Computed values

Formula & Space group & Method & Result \\
\hline
LaBi$_{3}$O$_{4}$S$_{2}$ & P2$_{1}$ & HSE06 hybrid DFT & computed band gap 2.74 eV \\
delafossite AgLuO$_{2}$ & - & r2SCAN+rVV10 & density 8.48 g/cm³; cohesive energy 5.86 eV/atom \\
CaSnF$_{6}$ & R$\bar{3}$ & r2SCAN meta-GGA & static permittivity 4.7 \\
Cs$_{3}$K$_{2}$ThP$_{3}$ & C2/m & r2SCAN+rVV10 & net moment 0.00 μB per atom \\